First-principles data

crystal, space group, case, functional, remark, result
"dried amorphous SiO2, with strained, exposed Si and 1.4 free OH per nm²", -, "O atom (in C4H8O; bonded to C, and to Si of the surface) of reacted butanal (inserted into a surface Si-O bond), coverage 0.69 per nm²", HSE06 ΔSCF on r²SCAN+rVV10 geometries, "not checked against measurements; one small patch, and a learned potential made the glass; the surface is metastable, as it has a lower form; other products may be lower", core-level O 1s binding-energy shift (relative to O bonded to C in gaseous butanal) -0.15 eV
amorphous InGaZnO4 of low density (4.75 g/cm³), -, "O atom (neighbours Ga at 1.85 Å (which has 4 O), Ga at 1.88 Å (4 O), In at 2.20 Å (6 O)), defect-free, quenched sample 6", LAK ΔSCF on r²SCAN geometries, not checked against measurements; a learned potential made the glass, core-level O 1s binding-energy shift (relative to its element's mean in the defect-free film) -0.07 eV
β-gallia, "C2/m, no. 12", "C dopant on an O site (C_O), charge -2, on the O site with 4 Ga at 1.87 to 2.07 Å, atom: O with 4 Ga at 1.81 to 2.32 Å, 2.8 Å from the defect", HSE06 ΔSCF on r²SCAN geometries, such values missed their lab check, core-level O 1s binding-energy shift (relative to the same site in the perfect crystal) -1.47 eV; core-level O 1s binding-energy shift (relative to the mean over O's sites in the perfect crystal) -1.37 eV
SiO2/GaN(1-100) interface, -, O atom (bonded to 2 Si at 1.60 to 1.61 Å with an angle of 140°; 5.9 Å into the amorphous SiO2 from the interface) in a stack, r²SCAN ΔSCF on HSE06 geometries, atoms' shifts narrowly missed their lab check; one small model of the interface, core-level O 1s binding-energy shift (relative to the mean line inside the amorphous SiO2) 0.01 eV
SiO2 on the polar faces of 4H-SiC, -, "O atom (bonded to 2 Si at 1.61 Å with an angle of 160°; 3.1 Å from the defect's centre; 4.1 Å into the amorphous SiO2 from the interface at the Si face (0001) of 4H-SiC) at a C dangling bond (backed by three Si, a C adatom over a second-layer C) with added F (charge 0; 1.1 Å into the amorphous SiO2 from the interface at the Si face (0001) of 4H-SiC) in a stack", r²SCAN ΔSCF on HSE06 geometries, atoms' shifts narrowly missed their lab check; one small model of the interface, core-level O 1s binding-energy shift (relative to the same atom without the defect) -0.21 eV
amorphous In-Ga oxide (In:Ga = 2:1), -, "O atom (neighbours Ga at 1.98 Å (which has 6 O), In at 2.10 Å (6 O), In at 2.14 Å (6 O)), defect-free, quenched sample 2", HSE06 ΔSCF on r²SCAN geometries, not checked against measurements; a learned potential made the glass, core-level O 1s binding-energy shift (relative to its element's mean in the defect-free film) -0.60 eV
(0001) face of SiC (4H polytype) in which every outermost silicon atom carries one hydrogen atom, -, "O atom (in OH; bonded to H, and to Si of the surface; donating an H bond to O) of reacted H2O2 (split into OH (with H from the slab, on Si) and H2O (with no bond to the surface)), coverage 1.02 per nm²", PBEsol ΔSCF on r²SCAN+rVV10 geometries, not checked against measurements; other products may be lower, core-level O 1s binding-energy shift (relative to O bonded to H and O in gaseous H2O2) -4.41 eV
HfO2/SiO2 on Si(001) (model 2), -, O atom (bonded to 1 Si at 1.64 Å and 2 Hf at 2.23 to 2.28 Å; 0.7 Å into the amorphous HfO2 from the SiO2/HfO2 interface nearest the channel's lower face) in a stack, PBEsol ΔSCF on HSE06 geometries, atoms' shifts narrowly missed their lab check; one small model of the interface; includes this model's interface dipole, core-level O 1s binding-energy shift (relative to the mean line inside the amorphous SiO2 on the channel's upper face) -1.27 eV; initial-state part of the O 1s shift (relative to the mean line inside the amorphous SiO2 on the channel's upper face) -0.62 eV; final-state (screening) part of the O 1s shift (relative to the mean line inside the amorphous SiO2 on the channel's upper face) -0.65 eV
amorphous HfO2 with 6.7 OH per nm², -, "O atom (in CO2; bonded to C, and to Hf of the surface) of reacted CO2 (turned into CHO3 (with OH from the slab, on Hf)), coverage 0.84 per nm²", r²SCAN ΔSCF on r²SCAN+rVV10 geometries, "not checked against measurements; one small patch, and a learned potential made the glass; other products may be lower", core-level O 1s binding-energy shift (relative to O bonded to C in gaseous CO2) -5.18 eV; initial-state part of the O 1s shift (relative to O bonded to C in gaseous CO2) -2.65 eV; final-state (screening) part of the O 1s shift (relative to O bonded to C in gaseous CO2) -2.53 eV
bare Al(111) slab, -, "O atom (bonded to H and C, and to Al of the surface) of intact adsorbed EtOH, coverage 0.91 per nm²", PBEsol ΔSCF on r²SCAN+rVV10 geometries, not checked against measurements, "core-level O 1s binding-energy shift (relative to O bonded to H and C in gaseous EtOH, after adding the adsorbate-free surface's work function) -0.63 eV"
"amorphous mixed oxide of indium, gallium and zinc in the atomic proportions 1:1:2", -, "O atom (neighbours Ga at 1.87 Å (which has 4 O), In at 2.09 Å (6 O), Zn at 2.12 Å (4 O), In at 2.29 Å (6 O); 3.66 Å from the defect) at interstitial H (charge -1; as H on metal; nearest metals Ga at 1.6 Å, Zn at 2.1 Å, Ga at 2.6 Å, Zn at 2.7 Å and Ga at 3.1 Å)", LAK ΔSCF on r²SCAN geometries, "not checked against measurements; a learned potential made the glass; usually not the lowest form at this charge; without the cell's charged background, about 0.2 eV higher per unit of positive charge", core-level O 1s binding-energy shift (relative to its element's mean in the defect-free film) -0.04 eV
bare MgO (100) substrate, -, "O atom (bonded to H and C) of intact adsorbed acetic acid, coverage 0.71 per nm²", PBEsol ΔSCF on r²SCAN+rVV10 geometries, "not checked against measurements; at best metastable, as a reacted form is lower; less sure, as electrons probably drifted into a level that the hole pulls down", core-level O 1s binding-energy shift (relative to O bonded to H and C in gaseous AcOH) -0.23 eV
m-HfO2(001) on a-SiO2, -, O atom (bonded to 1 Si at 1.63 Å and 1 Hf at 1.99 Å with an angle of 103°; 2.2 Å from the defect's centre; 0.5 Å into the amorphous SiO2 from the interface) at interstitial H (charge -1; 1.3 Å into the amorphous SiO2 from the interface) in a stack, r²SCAN ΔSCF on HSE06 geometries, atoms' shifts narrowly missed their lab check; one small model of the interface; includes this model's interface dipole; not converged with the cell's size, core-level O 1s binding-energy shift (relative to the mean line inside the monoclinic HfO2 without the defect) -1.02 eV
amorphous Al2O3/amorphous InGaZnO4 heterostructure, -, O atom (bonded to 3 Al at 1.78 to 1.84 Å; 2.4 Å from the defect's centre; 5.3 Å into the amorphous Al2O3 from the interface) at an O vacancy (charge 0; 5.1 Å into the amorphous Al2O3 from the interface) in a stack, HSE06 ΔSCF, atoms' shifts narrowly missed their lab check; one small model of the interface, core-level O 1s binding-energy shift (relative to the same atom without the defect) 0.00 eV
amorphous In-Ga-Zn oxide (In:Ga:Zn = 3:1:2), -, "O atom (neighbours Zn at 1.89 Å (which has 4 O), Zn at 1.99 Å (5 O), In at 2.15 Å (5 O), In at 2.39 Å (4 O); 3.57 Å from the defect) at an O vacancy (charge 0; the missing O was bonded to 2 In and 1 Ga; nearest metals In at 1.7 Å, In at 1.9 Å, Ga at 2.3 Å, In at 3.3 Å and In at 3.7 Å)", LAK ΔSCF on r²SCAN geometries, not checked against measurements; a learned potential made the glass; it may ionize in a larger cell, core-level O 1s binding-energy shift (relative to its element's mean in the defect-free film) -0.51 eV
amorphous In-Ga-Zn oxide (In:Ga:Zn = 2:1:1), -, "O atom (neighbours Ga at 1.86 Å (which has 4 O), Ga at 1.87 Å (4 O), In at 2.12 Å (6 O)), defect-free, quenched sample 2", LAK ΔSCF on r²SCAN geometries, not checked against measurements; a learned potential made the glass, core-level O 1s binding-energy shift (relative to its element's mean in the defect-free film) 0.40 eV